## the (20-21)[1-210] symmetric tilt grain boundary in hcp Ru, pulled along its normal at 0 K with the lateral lattice held, 44-site bicrystal 2.7 Å across at its narrowest with boundaries 13 Å apart, 450 eV cutoff, strain counted from the clean bicrystal's length
r2SCAN meta-GGA results
remark: not fully relaxed
maximum void radius under 21% tensile strain, atomic radii not subtracted: 3.0 Å
largest shear offset between neighbouring atoms at 21% strain: 2.1 Å

## interstitial O at the Σ5 (310)[001] symmetric tilt grain boundary in bcc Mo, one O atom per 0.31 nm² of boundary, pulled along its normal at 0 K with the lateral lattice held, 52-site bicrystal 5.2 Å across at its narrowest with boundaries 13 Å apart, strain counted from the clean bicrystal's length
r2SCAN meta-GGA results
remark: not fully relaxed
maximum void radius under 21% tensile strain, atomic radii not subtracted: 3.0 Å
largest shear offset between neighbouring atoms at 21% strain: 3.6 Å